Simulation summary

- Ge5Si3 [P3m1]: GFN1-xTB (tight binding) volume 23.4 Å³ per atom
- orthorhombic AuCuSnBi [Pmm2, no. 25], substitutional Pb on the Sn site (Pb_{Sn}) (next to 4 Au and 2 Cu), 25% Pb: LAK density of states within about 0.4 eV of the Fermi level 0.403 states/eV per atom
- In3GaTe2Se2 [P3m1], P substituting for Se (next to 3 Ga), 1 in 8: PBEsol+D3 (remark: doubtful: it includes the strain energy of another functional's geometry) substitution energy 1.15 eV
- tetragonal HfSiSe (hafnium silicon selenide) [P4/nmm, no. 129], neutral H in an interstitial position (H_{i}), 24-atom cell: GGA-PBE largest shift of a host atom 0.157 Å
- LiGe [I41/a], (110) surface, 7.0 Å film: GGA-PBEsol (remark: doubtful: it includes the strain energy of another functional's geometry) surface energy 0.63 J/m²
- tetragonal La2Rh2Cd (100) [P4/mbm, no. 127], 11.4 Å film: r²SCAN (remark: doubtful: it includes the strain energy of another functional's geometry) surface energy 1.01 J/m²
- Pb4SeTe3 [P4/mmm]: r²SCAN lattice constant a 4.563 Å, lattice constant c 12.91 Å
- cubic CsRbScInF6 [F-43m, no. 216]: LDA mean electron effective mass 0.97 electron masses